We ran RPBE//r2SCAN+rVV10 on the etch step (*Ge)(*GeH)2Ge• + Br2(g) → (*Ge)(*GeH)2GeBr + Br(g) (the dangling bond taking Br from Br2) on Ge(110) with a single hydrogen atom chemisorbed on each first-layer germanium atom (periodic slab with a lateral area of 1.36 nm²) (remark: not checked against measurements) and found that its energy required to desorb the volatile reaction product is 0.46 eV.